1. Si(001)-(2×1) with all other surface sites capped by H, reaction BH3(g) → BH2* + H* (dissociative adsorption) at neighbouring atoms of two dimers in one row (bare Si and bare Si), 2.36 nm² surface cell: r2SCAN+rVV10 zero-point correction to the reaction energy (from the separated reactants to the product) 0.08 eV